Formula, Symmetry, Case, Method, Result
Fe₃Ni₃Au₂, P2/m, -, DFT (PBEsol), average DOS within approximately ±0.4 eV of the Fermi level 0.864 states/eV per atom; near-E_F spin polarization -60.18 %; largest on-site spin moment 2.809 μB
buetschliite (K₂CaC₂O₆), -, "Sr at the K position, 25% Sr", DFT (PBE), net magnetic moment of the simulation cell (spin only) 1 μB; largest on-site spin moment 0.230 μB